crystal	system	functional	remark	QCC C_Q for In-115 [MHz]	η (EFG)
InGaZnO4 in the amorphous phase	In atom (bonded to 6 O; 3.66 Å from the defect) at interstitial H (charge +1; as a hydroxyl; nearest metals Ga at 2.4 Å, In at 2.5 Å, In at 2.7 Å, In at 2.9 Å and In at 3.0 Å)	DFT (r2SCAN)	such values missed their lab check, which had only other elements; a learned potential made the glass	166	0.35